Simulation summary

- isolated neutral Ti–Mn atom pair, energy: CM frame, scattering: classical, potential: repulsive part, state: lowest found: scalar-relativistic LDA (remark: not checked against measurements) diffusion cross-section Q⁽¹⁾ at E = 100 eV 2.73 Å², diffusion cross-section Q⁽¹⁾ at E = 300 eV 1.75 Å², diffusion cross-section Q⁽¹⁾ at E = 1000 eV 0.980 Å², diffusion cross-section Q⁽¹⁾ at E = 3000 eV 0.486 Å²
- isolated neutral Cl–Ru atom pair, energy: CM frame, scattering: classical, potential: repulsive part, state: lowest found: scalar-relativistic Hartree-Fock (remark: not checked against measurements) diffusion cross-section Q⁽¹⁾ at E = 100 eV 3.82 Å², diffusion cross-section Q⁽¹⁾ at E = 300 eV 2.38 Å², diffusion cross-section Q⁽¹⁾ at E = 1000 eV 1.24 Å², diffusion cross-section Q⁽¹⁾ at E = 3000 eV 0.602 Å²
- isolated neutral In–Au atom pair, energy: CM frame, scattering: classical, potential: repulsive part, state: lowest found: scalar-relativistic CCSD(T) (remark: not checked against measurements) diffusion cross-section Q⁽¹⁾ at E = 100 eV 5.78 Å², diffusion cross-section Q⁽¹⁾ at E = 300 eV 3.80 Å²
- isolated neutral C–Tl atom pair, energy: CM frame, scattering: classical, potential: repulsive part, state: lowest found: scalar-relativistic CCSD(T) (remark: not checked against measurements) diffusion cross-section Q⁽¹⁾ at E = 100 eV 2.94 Å², diffusion cross-section Q⁽¹⁾ at E = 300 eV 1.74 Å², diffusion cross-section Q⁽¹⁾ at E = 1000 eV 0.871 Å², diffusion cross-section Q⁽¹⁾ at E = 3000 eV 0.403 Å²
- isolated neutral Cd–Te atom pair, energy: CM frame, scattering: classical, potential: repulsive part, state: lowest found: scalar-relativistic Hartree-Fock (remark: not checked against measurements) diffusion cross-section Q⁽¹⁾ at E = 100 eV 5.50 Å², diffusion cross-section Q⁽¹⁾ at E = 300 eV 3.62 Å², diffusion cross-section Q⁽¹⁾ at E = 1000 eV 2.06 Å², diffusion cross-section Q⁽¹⁾ at E = 3000 eV 1.11 Å²
- an isolated pair of neutral Ni and Te atoms, lowest electronic state found, classical scattering by the repulsive part of the potential, by centre-of-mass energy: scalar-relativistic LDA (remark: not checked against measurements) diffusion cross-section Q⁽¹⁾ at E = 100 eV 4.25 Å², diffusion cross-section Q⁽¹⁾ at E = 300 eV 2.77 Å², diffusion cross-section Q⁽¹⁾ at E = 1000 eV 1.52 Å², diffusion cross-section Q⁽¹⁾ at E = 3000 eV 0.808 Å²
- an isolated pair of neutral F and Ge atoms, lowest electronic state found, classical scattering by the repulsive part of the potential, by centre-of-mass energy: scalar-relativistic MP2 (remark: not checked against measurements) diffusion cross-section Q⁽¹⁾ at E = 100 eV 2.52 Å², diffusion cross-section Q⁽¹⁾ at E = 300 eV 1.51 Å², diffusion cross-section Q⁽¹⁾ at E = 1000 eV 0.711 Å², diffusion cross-section Q⁽¹⁾ at E = 3000 eV 0.322 Å²
- isolated neutral Ba–Bi atom pair, energy: CM frame, scattering: classical, potential: repulsive part, state: lowest found: scalar-relativistic CCSD(T) (remark: not checked against measurements) diffusion cross-section Q⁽¹⁾ at E = 100 eV 6.81 Å², diffusion cross-section Q⁽¹⁾ at E = 300 eV 4.27 Å², diffusion cross-section Q⁽¹⁾ at E = 1000 eV 2.43 Å², diffusion cross-section Q⁽¹⁾ at E = 3000 eV 1.34 Å²
- isolated neutral Mg–Kr atom pair, energy: CM frame, scattering: classical, potential: repulsive part, state: lowest found: scalar-relativistic PBE0 (remark: not checked against measurements) diffusion cross-section Q⁽¹⁾ at E = 100 eV 3.60 Å², diffusion cross-section Q⁽¹⁾ at E = 300 eV 1.95 Å², diffusion cross-section Q⁽¹⁾ at E = 1000 eV 0.956 Å², diffusion cross-section Q⁽¹⁾ at E = 3000 eV 0.432 Å²
- isolated neutral Ca–Kr atom pair, energy: CM frame, scattering: classical, potential: repulsive part, state: lowest found: scalar-relativistic LDA (remark: not checked against measurements) diffusion cross-section Q⁽¹⁾ at E = 100 eV 4.39 Å², diffusion cross-section Q⁽¹⁾ at E = 300 eV 2.52 Å², diffusion cross-section Q⁽¹⁾ at E = 1000 eV 1.21 Å², diffusion cross-section Q⁽¹⁾ at E = 3000 eV 0.585 Å²
- isolated neutral Li–Sb atom pair, energy: CM frame, scattering: classical, potential: repulsive part, state: lowest found: scalar-relativistic LDA (remark: not checked against measurements) diffusion cross-section Q⁽¹⁾ at E = 100 eV 2.19 Å², diffusion cross-section Q⁽¹⁾ at E = 300 eV 1.17 Å², diffusion cross-section Q⁽¹⁾ at E = 1000 eV 0.488 Å², diffusion cross-section Q⁽¹⁾ at E = 3000 eV 0.196 Å²
- isolated neutral P–Sn atom pair, energy: CM frame, scattering: classical, potential: repulsive part, state: lowest found: scalar-relativistic PBE0 (remark: not checked against measurements) diffusion cross-section Q⁽¹⁾ at E = 100 eV 4.01 Å², diffusion cross-section Q⁽¹⁾ at E = 300 eV 2.42 Å², diffusion cross-section Q⁽¹⁾ at E = 1000 eV 1.27 Å², diffusion cross-section Q⁽¹⁾ at E = 3000 eV 0.607 Å²
- an isolated pair of neutral Mg and Fe atoms, lowest electronic state found, classical scattering by the repulsive part of the potential, by centre-of-mass energy: scalar-relativistic MP2 (remark: not checked against measurements; less sure, as one determinant describes the pair poorly) diffusion cross-section Q⁽¹⁾ at E = 100 eV 2.84 Å², diffusion cross-section Q⁽¹⁾ at E = 300 eV 1.62 Å², diffusion cross-section Q⁽¹⁾ at E = 1000 eV 0.750 Å², diffusion cross-section Q⁽¹⁾ at E = 3000 eV 0.345 Å²
- isolated neutral Cu–Sn atom pair, energy: CM frame, scattering: classical, potential: repulsive part, state: lowest found: scalar-relativistic r2SCAN (remark: not checked against measurements) diffusion cross-section Q⁽¹⁾ at E = 100 eV 4.34 Å², diffusion cross-section Q⁽¹⁾ at E = 300 eV 2.81 Å², diffusion cross-section Q⁽¹⁾ at E = 1000 eV 1.52 Å², diffusion cross-section Q⁽¹⁾ at E = 3000 eV 0.810 Å²
- isolated neutral Ne–Fe atom pair, energy: CM frame, scattering: classical, potential: repulsive part, state: lowest found: scalar-relativistic MP2 (remark: not checked against measurements) diffusion cross-section Q⁽¹⁾ at E = 100 eV 2.53 Å², diffusion cross-section Q⁽¹⁾ at E = 300 eV 1.38 Å², diffusion cross-section Q⁽¹⁾ at E = 1000 eV 0.660 Å², diffusion cross-section Q⁽¹⁾ at E = 3000 eV 0.302 Å²
- isolated neutral Cl–Ge atom pair, energy: CM frame, scattering: classical, potential: repulsive part, state: lowest found: scalar-relativistic CCSD(T) (remark: not checked against measurements) diffusion cross-section Q⁽¹⁾ at E = 100 eV 3.54 Å², diffusion cross-section Q⁽¹⁾ at E = 300 eV 2.03 Å², diffusion cross-section Q⁽¹⁾ at E = 1000 eV 1.03 Å²